First-principles data

Within rev-vdW-DF2, Al(CH3CH(CH2)CH3)(iPr-amd) adsorbed on Al/Cu-terminated θ-CuAl2(101) (iPr-amd: N,N'-diisopropylacetamidinate) is found to have an adsorbate net charge from Bader charge analysis of 0.31 e, an adsorption-induced work function shift Δφ for a surface area of 1.88 nm² per adsorbate of -0.95 eV and a highest harmonic vibrational frequency of the adsorbate of 3058 cm^-1.